hcp-Ru STGB (20-21)[1-210] with Cl solute, one solute atom per 0.72 nm² by RPBE (remark: the same calculation in r2SCAN missed its lab check) → impurity segregation energy from substitutional solution in bulk ruthenium, energetically most favourable site (negative if bound) -1.34 eV